Simulation summary

Au7In6Sn2 in R3, Ge substituting for In (11-fold site), 1 in 12 by r²SCAN+SOC => D(E) averaged from about 0.4 eV below to about 0.4 eV above E$_{F}$ 0.375 states/eV per atom
B2 YbCd, tin incorporated on the cadmium sublattice (Sn$_\text{Cd}$), 1 in 16 by r²SCAN-L => D(E) averaged from about 0.4 eV below to about 0.4 eV above E$_{F}$ 0.568 states/eV per atom
tetragonal ordered BaMg$_{2}$In$_{0.5}$Ga$_{1.5}$ in #115, germanium incorporated on the indium sublattice (Ge$_\text{In}$), 1 in 4 by PBEsol => D(E) averaged from about 0.4 eV below to about 0.4 eV above E$_{F}$ 0.640 states/eV per atom
tetragonal Fe$_{7}$Co$_{5}$Pd$_{2}$ in #123, iridium incorporated on the cobalt sublattice (Ir$_\text{Co}$) (13-fold site), 20% Ir by mBEEF => D(E) averaged from about 0.4 eV below to about 0.4 eV above E$_{F}$ 0.608 states/eV per atom, degree of spin polarisation around E$_{F}$ -40.72 %, total spin magnetic moment of the cell 29.3 Bohr magnetons, largest single-site spin moment (m$_{max}$) 3.195 Bohr magnetons
YPb3 in Pm-3m by LDA (remark: doubtful) => D(E) averaged from about 0.4 eV below to about 0.4 eV above E$_{F}$ 0.469 states/eV per atom
orthorhombic ordered Hf$_{0.5}$Ti$_{0.5}$NbO$_{4}$ in #35 by HSE06 => D(E) averaged from about 0.4 eV below to about 0.4 eV above E$_{F}$ 0.035 states/eV per atom, degree of spin polarisation around E$_{F}$ 83.53 %, largest single-site spin moment (m$_{max}$) 0.775 Bohr magnetons
ordered ReO3-type FeZrF$_{6}$, bismuth incorporated on the zirconium sublattice (Bi$_\text{Zr}$), 1 in 4 by PBEsol => D(E) averaged from about 0.4 eV below to about 0.4 eV above E$_{F}$ 0.346 states/eV per atom, degree of spin polarisation around E$_{F}$ -100 %, total spin magnetic moment of the cell 17 Bohr magnetons, largest single-site spin moment (m$_{max}$) 3.661 Bohr magnetons
monoclinic Y$_{3}$NbFe$_{8}$ in #8 by r²SCAN => D(E) averaged from about 0.4 eV below to about 0.4 eV above E$_{F}$ 0.574 states/eV per atom, degree of spin polarisation around E$_{F}$ -27.94 %, largest single-site spin moment (m$_{max}$) 2.563 Bohr magnetons